DFT results

r²SCAN+rVV10 predicts that the neutral point defect H(i) in WMo3S6Se2 [Imm2] (calculated in a cell of 24 atoms) (remark: doubtful) has a total spin moment per cell of 0.123 Bohr magnetons and a maximum local spin moment of 0.043 Bohr magnetons.